Calculated properties

cubic Al1 Cs2 F6 Na1 (space group Fm-3m), neutral antisite Na on the Al sublattice, 40-atom supercell by mTASK → net μ_spin per cell 1.995 μB, largest local spin magnetic moment μ_spin 0.217 μB